Computed values

When gaseous BOBr (name: bromooxoboron) is calculated with G0W0@ωB97X-D3(BJ)//ωB97X-D3(BJ) (remark: not checked against measurements), the IE of occupied level 5, numbered from the top with degenerate levels merged is 26.2 eV and the IE of occupied level 6, numbered from the top with degenerate levels merged is 31.0 eV.
When gaseous CHF3 (name: trifluoromethane) is calculated with G0W0@ωB97X-D3(BJ)//ωB97X-D3(BJ) (remark: not checked against measurements), the IE of occupied level 5, numbered from the top with degenerate levels merged is 20.6 eV, the IE of occupied level 6, numbered from the top with degenerate levels merged is 21.1 eV, the IE of occupied level 7, numbered from the top with degenerate levels merged is 24.5 eV, the IE of occupied level 8, numbered from the top with degenerate levels merged is 39.0 eV and the IE of occupied level 9, numbered from the top with degenerate levels merged is 41.4 eV.